| compound | symmetry | system | functional | remark | result |
|---|---|---|---|---|---|
| Ta | Im-3m | - | r2SCAN+rVV10 | - | DOS near EF (about ±0.2 eV) 1.245 states/eV per atom; average band velocity magnitude at EF 6.218 10⁵ m/s |
| Al8C3Ge3 | C2/m | - | SevenNet-0 (machine-learned potential) | doubtful: it relaxed to a cell whose proportions differ from the given one's by over 8% | volume per atom 16.0 Å3/atom |
| magnesium metagermanate | C2/m | (001) biaxial strain, ε = +2% | rigid-ion Morse (force field) | - | energy difference ΔE with respect to the unstrained lattice 6.936 meV atom⁻¹; avg. in-plane stress (+ = tension) 4.883 GPa |
| Ca4Mn3O10 | I4/mmm | - | r2SCAN | - | maximum spin magnetic moment on a single atom 2.730 μ_B |